[PBEsol] monoclinic NbVO5 (No. 11): calculated smallest direct gap = 2.006 eV
[HSEsol] BiSb3S2Te4 (Pm): calculated smallest direct gap = 0.600 eV